DFT results

We ran PET-OMat-S (machine-learned potential) on a Cd-on-Mg substitution in MgCN$_{2}$ (space group R$\bar{3}$m, no. 166) (1/8 substitution) and found that its substitutional energy is 2.99 eV.